Calculated properties

V2RhC [R-3m] by DFT-LDA (remark: doubtful: it includes the strain energy of another functional's geometry) → heat of formation -0.52 eV per atom